Calculated properties

formula & symmetry & case & functional & remark & surface energy σ [J m-2] \\
\hline
Mo5V4 & I4/mmm & (110) surface plane, d_slab = 12.9 Å & vdW-DF-cx & doubtful: it includes the strain energy of another functional's geometry & 3.22 \\
Os2YSi2 & I4/mmm & (100) surface plane, d_slab = 8.2 Å & PET-OMat-S (machine-learned potential) & - & 2.34 \\
MoNb4Ge3 & I4/mcm & (101) surface plane, d_slab = 11.3 Å & SevenNet-0 (machine-learned potential) & - & 1.60 \\
Ti2Pt2GaSb & I-42d & (110) surface, 4.3 Å film & PBEsol & - & 1.73 \\
Al2Fe2La2C & C2/m & (010) surface plane, d_slab = 4.2 Å & HSE06 & doubtful: it includes the strain energy of another functional's geometry & 1.49 \\
Al4CuNi4Pt & Amm2 & (010) surface plane, d_slab = 7.6 Å & BEEF-vdW & doubtful: it includes the strain energy of another functional's geometry & 1.74 \\
ScYSe2 & R3m & (11-20) surface plane, d_slab = 9.6 Å & PET-OMat-S (machine-learned potential) & - & 0.83 \\
Sn3In3Au3Pd & P3m1 & (11-20) surface plane, d_slab = 8.9 Å & HSE06 & doubtful: it includes the strain energy of another functional's geometry & 0.72 \\
Mo5Nb2Ta & I4/mmm & (100) surface plane, d_slab = 6.7 Å & r²SCAN+SOC & - & 2.99 \\
Ti4Fe & I4/m & (101) surface, 11.0 Å film & rev-vdW-DF2 & doubtful: it includes the strain energy of another functional's geometry & 2.36 \\
Mo3Ti & Immm & (010) surface plane, d_slab = 8.8 Å & BEEF-vdW & doubtful: it includes the strain energy of another functional's geometry & 2.68 \\
CuIrZr & Cmcm & (100) surface plane, d_slab = 6.3 Å & r²SCAN+SOC & doubtful: it includes the strain energy of another functional's geometry & 2.15 \\
In3Te & P4/mmm & (110) surface plane, d_slab = 11.1 Å & r²SCAN+SOC & - & 0.27 \\
GaAu2Mg3Ca2 & Cm & (010) surface plane, d_slab = 6.5 Å & SevenNet-0 (machine-learned potential) & - & 0.63 \\
GaSrSi & P-6m2 & (11-20) surface plane, d_slab = 10.4 Å & PBEsol & - & 0.93 \\
Hf6GaBi2 & P-62m & (10-10) surface, 6.6 Å film & HSE12s & doubtful: it includes the strain energy of another functional's geometry & 1.46 \\
Zn2IrTa & I-4m2 & (100) surface plane, d_slab = 6.3 Å & HSE06 & doubtful: it includes the strain energy of another functional's geometry & 2.05 \\
HfMn4As2 & P42/mnm & (100) surface, 10.4 Å film & r2SCAN & doubtful: it includes the strain energy of another functional's geometry & 0.89 \\
Ag2SiS3 & Cmc21 & (100) surface plane, d_slab = 17.1 Å & HSE12s & doubtful: it includes the strain energy of another functional's geometry & 0.13 \\
Ga3NiSc3Ge2 & P-62m & (10-10) surface plane, d_slab = 5.7 Å & r2SCAN & - & 1.13 \\
Rb2SrSn2Se4 & C2/m & (010) surface, 8.4 Å film & PBEsol & - & 0.33 \\
InPdPtCa & F-43m & (110) surface plane, d_slab = 4.7 Å & PBEsol & - & 0.65 \\
IrBa3C3N3 & P63/m & (0001) surface plane, d_slab = 8.6 Å & r2SCAN & - & 0.61 \\
Ga3As2Sb & Cmc21 & (110) surface, 4.0 Å film & PBEsol & - & 0.48 \\
Al2Co3Mo & P4/mmm & (110) surface plane, d_slab = 9.7 Å & rVV10 & doubtful: it includes the strain energy of another functional's geometry & 2.59 \\
YCuBi2 & P4/nmm & (100) surface, 9.0 Å film & PBEsol & - & 0.80 \\
Al2CS & I-42d & (110) surface plane, d_slab = 5.3 Å & HISS & doubtful: it includes the strain energy of another functional's geometry & 1.73 \\
AlCo2Zr2 & Immm & (010) surface plane, d_slab = 7.8 Å & SevenNet-l3i5 (machine-learned potential) & - & 2.03 \\
PbF3 & Fm-3m & (001) surface plane, d_slab = 4.5 Å & PET-MAD-S 1.6 (machine-learned potential) & - & 0.29 \\
Ca2Ni2GaC & Immm & (100) surface, 6.0 Å film & r²SCAN+rVV10 & - & 1.57 \\
NiNb8 & I4/mmm & (110) surface plane, d_slab = 6.8 Å & r2SCAN & - & 2.48 \\
Zn3Pt & I4/mmm & (100) surface plane, d_slab = 5.7 Å & AM05 & doubtful: it includes the strain energy of another functional's geometry & 1.88 \\